Calculated properties

Calculations on the SrHfZn2 (110) surface [P4/mmm] (film thickness 9.8 Å) with DFT (PBE) yield an electron work function of 2.8 eV. With SevenNet-l3i5 (machine-learned potential), we obtain for the (001) surface of InGaBi2 [P42/nmc] (4.9 Å film) a specific surface energy of 0.1 J m-2. Calculations on a two-dimensional crystal of Bi3SbTe6 [Pm] (1-layer slab) with PBE+D3(BJ) yield an IP of 5.2 eV. Calculations on In substituting for Tl in NaTl [Fd-3m] (12.5% In) with DFT (PBEsol) yield a unit-cell parameter a of 7.454 Å, an average distance from the impurity site to the 8 nearest atoms of 3.213 Å and a change in cell volume per atom of -1.039 %. With DFT (PBE), we obtain for the WMo6 (110) surface [C2/m] (film thickness 4.3 Å) an average distance from each atom to its closest neighbor of 2.473 Å, a slab thickness between the outermost nuclei of 3.181 Å and a minimum interatomic distance of 2.448 Å. Calculations on the (11-20) surface of ScInO3 [R3c] (5.4 Å film) with DFT (PBEsol) yield a specific surface energy of 1.4 J m-2. Calculations on GeCo [Pm-3m] with DFT (PBE) yield a magnetization M of 0.4 μB/atom. With DFT (r2SCAN), we obtain for the ordered Mg0.5Hg0.5S0.75Se0.25 (11-20) surface [R3m] (film thickness 6.3 Å) an IP of 6.1 eV. Calculations on tin replacing indium (Sn_In) in InGaO3 [R32] (substituted fraction x = 1/8) with DFT (PBEsol) (remark: doubtful: it includes the strain energy of another functional's geometry) yield a ΔE_sub of 0.7 eV. With DFT (r2SCAN), we obtain for a sheet of WSSe [P-3m1] (1 layer) a hole eff. mass (directional harmonic avg.) of 0.462 m_e. With MS2, we obtain for the GaAl2P3 (11-20) surface [P3m1] (film thickness 5.8 Å) an EA of 5.1 eV. Calculations on ordered Sn0.125Ge0.875 [R3m] with DFT (r2SCAN) yield a unit-cell parameter a of 4.097 Å and a lattice parameter c of 40.19 Å. Calculations on the ordered WGe0.5Si1.5 (010) surface [Cmmm] (film thickness 11.9 Å) with DFT (PBEsol) yield a density of states N(E) averaged over approximately EF ± 0.2 eV of 0.501 states/eV per atom. Calculations on ordered In0.75Ga0.25AlO3 [R3] with DFT (PBEsol) yield a ΔEf of -2.4 eV/atom. Calculations on Y3AlO6 [Cmc2_1] with mBJ (remark: doubtful) yield an electron effective mass of 2.32 m_e. Calculations on tantalum replacing zirconium (Ta_Zr) (site 1 of 2) in Zr4MoC5 [R-3m] (substituted fraction x = 1/12) with DFT (PBE) yield a ΔE_sub of 0.4 eV.